Calculated properties

hafnium palladium copper silicide HfPdCuSi<sub>2</sub> (I-4m2)
functional: DFT (r2SCAN)
enthalpy of formation: -0.60 eV/atom

potassium calcium yttrium bromide KCaYBr<sub>6</sub> (P-31c)
functional: hybrid DFT (HSE06)
calculated E<sub>gap</sub>: 5.67 eV

CaCd2As2 (P-3m1)
functional: DFT (r2SCAN)
shear modulus: 32.8 GPa
E-modulus: 82.2 GPa
Poisson ratio: 0.25
ρ: 5.69 g/cm3
B: 55.0 GPa
universal anisotropy index A^U: 0.09
experimental value: density = 5.74 g/cm³ (CaAl2Si2 type, X-ray density, X-ray diffraction)

CH<sub>4</sub>N<sub>3</sub>Rb (Pnma)
functional: r²SCAN+rVV10
V<sub>zz</sub> at the Rb nucleus: -1.87 ×10²¹ V/m²
quadrupole asymmetry parameter for rubidium: 0.51
Rb NQCC (absolute value): 6.05 MHz
highest-frequency Rb NQR line: 3.15 MHz
V<sub>zz</sub> at the C nucleus: 2.95 ×10²¹ V/m²
quadrupole asymmetry parameter for carbon: 0.54